First-principles data

With ωB97X-D3(BJ), we obtain for gaseous GaH3(AsH3)⁺ (doublet, cation of: (arsine)trihydridogallium) a maximum H-Ga-H angle of 131 °.